Ni2Si [Pnma], Co_i by optB86b-vdW on r2SCAN geometries (remark: not checked against measurements; it pushes an atom of Ni off its site) → solution energy of Co relative to bulk Co 3.12 eV
reaction consuming 5 TiF4(g) and 13 SiH3N(CH3)2(g) and releasing 13 CH3NCH2(g), 10 SiF2(g) and 26 H2(g) per Ti5Si3(s) formed by optB88-vdW//rev-vdW-DF2 (remark: this method missed its lab check, putting depositions too far uphill) → ΔE_rxn (electronic) 30.82 eV, ΔrG at 200 °C, pi = 1 bar for every gas 8.16 eV, ΔrG at 300 °C, pi = 1 bar for every gas 4.16 eV, ΔrG at 400 °C, pi = 1 bar for every gas 0.12 eV
amorphous oxide of In and Ga in the atomic ratio 3:1, O atom (bonded to 3 In and 1 Ga; 3.54 Å from the defect) at interstitial H (charge +1; as a hydroxyl; nearest metals In at 2.6 Å, In at 2.6 Å, In at 2.6 Å, In at 2.8 Å and In at 3.2 Å) by DFT-r2SCAN (remark: not checked against measurements; a learned potential made the glass; includes a lasting rearrangement of the glass; without the cell's charged background, about 0.2 eV higher per unit of positive charge; with the core hole its sign may differ) → initial-state contribution to the O 1s binding energy shift from the average over O atoms in the defect-free film 0.76 eV, initial-state chemical shift of the O 1s XPS binding energy from the same atom's defect-free value 0.28 eV
4H-SiC, complex formed by vanadium substituting for Si and a C vacancy defect, at h-C and h-Si lattice sites, total magnetization 1 μB for q = 0 and 0 μB for q = -1 by DFT-HSE06 (remark: the spin is unsure; a lower electronic state was found; the carrier changes its orbital on the way; from an extrapolated curve; such barriers missed their lab check, and real ones can be far lower) → classical hole-capture energy barrier from the crossing of the configuration-coordinate curves, initial charge -1 0.65 eV
2H-AlN, Ni_Al, charge 0, spin 3/2, about C3v symmetry, nucleus: N with 4 Al at 1.89 to 1.90 Å, 4.78 Å from the atom with the most spin, mean of 9 alike by DFT-HSE06 → ¹⁴N isotropic hyperfine coupling constant 0.44 MHz, ¹⁴N anisotropic hyperfine constant b (A∥ = a + 2b) 0.20 MHz, e²Qq/h (¹⁴N) -0.02 MHz, spin density integrated over the atom's Voronoi cell 0.008 electrons, net s-electron spin within the atom's projector augmented-wave sphere 0.001 electrons, p-orbital spin population in the atom's PAW sphere 0.006 electrons
amorphous oxide of Ga and Zn in the atomic ratio 1:2, O atom (bonded to 2 Ga and 1 Zn; 3.40 Å from the defect) at an O vacancy (charge +2; the missing O was bonded to 1 Ga and 3 Zn; nearest metals Zn at 2.5 Å, Zn at 2.7 Å, Zn at 2.8 Å, Zn at 2.9 Å and Ga at 3.0 Å) by DFT-r2SCAN (remark: not checked against measurements; a learned potential made the glass; includes a lasting rearrangement of the glass; without the cell's charged background, about 0.2 eV higher per unit of positive charge; with the core hole its sign may differ) → initial-state contribution to the O 1s binding energy shift from the average over O atoms in the defect-free film -0.36 eV, initial-state chemical shift of the O 1s XPS binding energy from the same atom's defect-free value -0.46 eV
Zn at the Ru(0001)/O-terminated α-quartz SiO2(0001) coincidence interface, one solute per 0.82 nm² of interface, lattice-matched at 13:4 surface cells with a 13.9° twist, mismatch strain of -0.9% and -0.9% taken up by SiO2 by DFT-PBEsol (remark: the same calculation in r2SCAN missed its lab check; an idealized interface, with no sites tried inside the SiO2; may depend strongly on the coverage; the fracture surfaces are metastable; the bare oxygen-rich face may have a lower form) → Rice-Wang strengthening energy per solute atom (positive = strengthening, negative = embrittling), solute remaining on the Ru surface -0.57 eV
Cu/Cu(2 ML)/W(110) (single adatom, pseudomorphic film) by DFT-PBEsol (remark: the same calculation in r2SCAN+rVV10 missed its lab check on metal adatoms; the adatom is partly embedded, or the surface buckles under it; the added element's arrangement is assumed) → adsorption energy relative to the free atom (negative = bound) -3.870 eV
the reaction AlCl3* → AlCl2* + Cl* on Al-terminated RuAl(100) precovered with 2.5 acac per nm², 1.61 nm² cell, acac: acetylacetonate by harmonic transition-state theory on RPBE//rev-vdW-DF2 (remark: the saddle has no imaginary mode on a rigid slab; may be too fast, as any rise to the separated fragments isn't counted) → base-10 logarithm of the forward reaction rate constant in s⁻¹ at 200 °C 9.3, base-10 logarithm of the forward reaction rate constant in s⁻¹ at 300 °C 9.9, base-10 logarithm of the forward reaction rate constant in s⁻¹ at 400 °C 10.3
amorphous oxide of In and Ga in the atomic ratio 1:1, O atom (bonded to 3 In and 1 Ga; 3.97 Å from the defect) at interstitial H (charge +1; as a hydroxyl; nearest metals In at 2.5 Å, Ga at 2.7 Å, In at 2.7 Å, In at 2.8 Å and Ga at 2.9 Å) by DFT-r2SCAN (remark: such values missed their lab check; a learned potential made the glass) → ¹⁷O C_Q -2.58 MHz, EFG tensor asymmetry 0.61
rupture of the Hf–N bond of HfF3-NHHf(OH)3 (a molecular model of the oxidised surface of hafnium nitride) by the HF2⁻ anion in water, extra explicit waters: 3, etchant: 1 M, path: new group binds to the metal first by ωB97M-V/SMD//B3LYP-D4 (remark: this method missed its lab check; includes the metal's uptake of water; the metal may hold too few waters; forms with a further bridge, which can be much lower, were left out) → Gibbs free energy of the product complex relative to the separated reactants at 25 °C -336.9 kJ/mol
an O vacancy with added F near the interface of Al2O3 on In-terminated InP(001), 0.1 Å into the amorphous Al2O3 from interface 1, the upper cation-terminated (001) face of InP against Al2O3 by DFT-r2SCAN (remark: one site in one model; includes a wider rearrangement of the stack; a lower structure may be missing; not checked against measurements) → F binding energy, EF at the top of the InP valence band, reference interstitial F 5.8 Å into amorphous Al2O3, positive when bound 3.46 eV
TiSi2 [Fddd], Sc on Si's site, rich limits set by the pure elements or spontaneous vacancies, ignoring other compounds by RPBE on r2SCAN geometries (remark: not checked against measurements) → dissolution energy of Sc from bulk Sc (Ti-rich) 0.37 eV, dissolution energy of Sc from bulk Sc (Si-rich) 1.14 eV
one Li atom on free-standing monolayer 1H-MoSe2 with a vacancy of one Mo and all its six Se neighbours, at the transition state for passing through by r2SCAN+rVV10 (remark: the top is a crossing of two electronic states) → shortest Li-Se distance 3.24 angstrom
one N2 molecule on free-standing graphene with a divacancy, physisorbed configuration by r2SCAN+rVV10 (remark: the molecule can also react with the sheet) → perpendicular distance d of the centre of mass from the sheet's central plane 3.03 angstrom, in-plane distance from the molecule's centre of mass to the defect centre 0.04 angstrom, tilt angle of the molecular axis from the sheet normal 89 degrees, Bader charge of the molecule -0.01 e, shortest contact distance d_min from N in the molecule to C in the sheet 3.29 angstrom, r_NN of the molecule 1.100 angstrom
monoclinic (P21/c) HfO2 with Y on 12.5% of the cation sites and compensating vacancies on 3.12% of the O sites, clamped to the polar phase's (001) plane at -2% biaxial strain, in its own lowest orientation, one quasi-random Hf28Y4O62 cell by r2SCAN+rVV10 → Bader charge of Y (average) 2.23 e, Bader charge of Hf (average) 2.70 e, Bader charge of O (average) -1.37 e
clean, distorted cubic TaN(100) surface, N atom (in C12H30N4W; bonded to 2 C and W, and to Ta of the surface) of reacted W(NtBu)2(NMe2)2 (split into C10H24N3W (on N and Ta) and C2H6N (on Ta)), coverage 0.65 × 10¹⁴ cm⁻² by r2SCAN+rVV10 (remark: the thin slab distorts; the surface is metastable, as it has a lower form; other products may be lower) → length of the shortest nitrogen–carbon bond 1.46 angstrom, maximum N–C bond length 1.47 angstrom, nitrogen–tungsten bond length 2.54 angstrom, interatomic distance of the N-Ta bond (adsorbate to substrate) 2.18 angstrom, vertical distance above the highest heavy atom of the adsorbate-free surface 1.6 angstrom
sublimation 1/4 Li4(C4F9O)4(s) → LiC4F9O(g) (C4F9O has SMILES [O-]C(C(F)(F)F)(C(F)(F)F)C(F)(F)F), P21/c molecular crystal with 4 formula units in the primitive unit cell by r2SCAN+rVV10//rev-vdW-DF2 (remark: the same calculation in rev-vdW-DF2 missed its lab check on differences between like compounds; the molecule's bonding changes as it leaves the crystal) → vibrationless sublimation energy Δ_subE at 0 K 207.8 kJ/mol, ΔH_subl at 298 K (est., static energy less 2RT) 202.9 kJ/mol
bare a-InGaZnO4 surface, one impact of a neutral 5 eV F atom, incident normal to the surface, aimed at a point 0.1 Å from the highest In atom, on a line 1.69 Å from O at the top and 0.10 Å from In 1.2 Å under the top, slab at 0 K by r2SCAN molecular dynamics (remark: one trajectory, not a mean; a learned potential made the glass) → maximum depth d_max of F below the topmost host atom (negative above it) -0.35 angstrom, projectile–Ga d_min over the whole run 3.30 angstrom, projectile–In d_min over the whole run 1.55 angstrom, projectile–O d_min over the whole run 1.83 angstrom
layered hexagonal (held flat) ZnO with Na on 25% of the cation sites and Al on 25% of the cation sites, stress-free, one quasi-random Zn24Na12Al12O48 cell by r2SCAN+rVV10 → CN_eff(O) 3.7, mean interatomic distance from O to its bonded neighbors 1.962 angstrom
cleavage of NH3* into NH2* and H* on Al/Cu-terminated η2-CuAl(001) (setting with b shortest and a longest) by RPBE//rev-vdW-DF2 → transition-state energy relative to the adsorbed reactant 1.06 eV, energy of the activated complex relative to the reactant in the gas phase 0.31 eV
amorphous SiO2 of ordinary density, built by bond switching, reaction Si-O + HBr → Si-Br + H-O of one molecule with one Si-O bond, at one 1.63 Å bond picked for a low product, with the attacked Si bonded to 4 O, and the leaving O to 2 Si at an angle of 133° to the bond by r2SCAN+rVV10 (remark: the glass is a bond-switching model) → calculated Γ-point band gap of the cell before the molecule is introduced 6.28 eV, calculated Γ-point band gap of the supercell in the pre-reaction complex 5.39 eV, calculated zone-center band gap of the transition-state supercell 4.61 eV, calculated Γ-point band gap of the product supercell 5.66 eV
hydrolysis of the Si–O bond in the SiO2 cluster model Si(OSiH3)(OH)2-OSiH3 by H2O in aqueous solution, 1 M etchant, no further explicit water, associative path by DLPNO-CCSD(T)/CBS//B3LYP-D4 plus ωB97M-V/SMD solvation (remark: this method missed its lab check) → largest free energy barrier at 25 °C measured from the reactants or any preceding minimum 153.2 kJ/mol, common logarithm of the transition-state theory (TST) rate per bond per second in pure water at 25 °C -14.0
ferroelectric orthorhombic HfO2, Y_Hf-Vac_O, 0 charge state, spin-1/2, at the O site with 3 Hf neighbors at an average distance of 2.10 Å, near-C1 symmetry by PBEsol on HSE06 geometries (remark: the electron may be partly the host's own) → integrated spin density summed over all Hf sites 0.44 electrons, integrated spin density summed over all O sites 0.36 electrons, integrated spin density summed over all Y sites 0.20 electrons